Simulation summary

Cd5 S1 Se1 Te3 in R3m, No. 160, -0.8% strain applied along the [0001] axis; Stillinger-Weber (force field); wavenumber of the lowest-lying optical phonon at the Brillouin zone centre (negative if imaginary): 33.44 1/cm